First-principles data

Q: What does PBEsol on HSE06 geometries give for the point defect Pt(Al) in wurtzite aluminum nitride (charge +1, spin 1, about C3v symmetry, nucleus: Al with 4 N at 1.88 to 1.94 Å, 3.22 Å from the atom with the most spin, mean of 3 alike) (remark: the isotropic part lacks core polarization)?
A: The isotropic ²⁷Al HFCC is 4.75 MHz and the ²⁷Al dipolar hyperfine coupling b (A_∥ = a_iso + 2b) is 0.63 MHz.